formula; space group; functional; result
Sr2TaN3; C2/c; the study of doping limits (r2SCAN+rVV10, against HSE06's band edges); "n-type doping limit (E_CBM − EF) -0.23 eV; Fermi-level limit for hole doping, measured upward from the top of the valence band 0.43 eV; larger of the doping-limit offsets EC − E_lim(n) and E_lim(p) − EV 0.43 eV"
Na5AuO3; No. 12; the study of doping limits (r2SCAN, against HSE06's band edges); "n-type doping limit (E_CBM − EF) 1.33 eV; Fermi-level limit for hole doping, measured upward from the top of the valence band 0.20 eV"
BaSrV4N8; No. 162; the study of doping limits (r2SCAN, against HSE06's band edges); "n-type doping limit (E_CBM − EF) -0.55 eV; Fermi-level limit for hole doping, measured upward from the top of the valence band 0.79 eV; larger of the doping-limit offsets EC − E_lim(n) and E_lim(p) − EV 0.79 eV"
BeCdSn2P4; No. 82; the study of doping limits (r2SCAN, against HSE06's band edges); "n-type doping limit (E_CBM − EF) 0.15 eV; Fermi-level limit for hole doping, measured upward from the top of the valence band 0.21 eV; lesser of the p-type doping limit above EV and the n-type doping limit below EC 0.15 eV"
chalcopyrite ZnSiP2; No. 122; the study of doping limits (r2SCAN, against HSE06's band edges); "n-type doping limit (E_CBM − EF) -0.05 eV; Fermi-level limit for hole doping, measured upward from the top of the valence band -0.06 eV"
HfSnS3; Pnma; the study of doping limits (r2SCAN, against HSE06's band edges); n-type doping limit (E_CBM − EF) 0.07 eV
HgCd2SeS2; No. 36; the study of doping limits (r2SCAN+rVV10, against HSE06's band edges); "n-type doping limit (E_CBM − EF) -0.50 eV; Fermi-level limit for hole doping, measured upward from the top of the valence band 0.12 eV; larger of the doping-limit offsets EC − E_lim(n) and E_lim(p) − EV 0.12 eV"
Cu2BeGeTe4; I-4; the study of doping limits (r2SCAN, against HSE06's band edges); "n-type doping limit (E_CBM − EF) 0.19 eV; Fermi-level limit for hole doping, measured upward from the top of the valence band -0.15 eV; lesser of the p-type doping limit above EV and the n-type doping limit below EC -0.15 eV"
Cu2GaAlSe4; No. 82; the study of doping limits (r2SCAN, against HSE06's band edges); "n-type doping limit (E_CBM − EF) 0.75 eV; Fermi-level limit for hole doping, measured upward from the top of the valence band -0.28 eV; larger of the doping-limit offsets EC − E_lim(n) and E_lim(p) − EV 0.75 eV"
MgInGaTe4; No. 82; the study of doping limits (r2SCAN+rVV10, against HSE06's band edges); "n-type doping limit (E_CBM − EF) 0.663 eV; Fermi-level limit for hole doping, measured upward from the top of the valence band 0.74 eV"
As2Se3; No. 14; the study of doping limits (r2SCAN+rVV10, against HSE06's band edges); "n-type doping limit (E_CBM − EF) 0.232 eV; Fermi-level limit for hole doping, measured upward from the top of the valence band -0.08 eV"
kesterite Ag2ZnSnTe4; -; the study of doping limits (r2SCAN+rVV10, against HSE06's band edges); "n-type doping limit (E_CBM − EF) 0.29 eV; Fermi-level limit for hole doping, measured upward from the top of the valence band -0.04 eV"